La8Au6LiCu (space group Fmm2, no. 42) | r2SCAN meta-GGA | mean Li–neighbor distance (9 nearest neighbors): 3.147 Å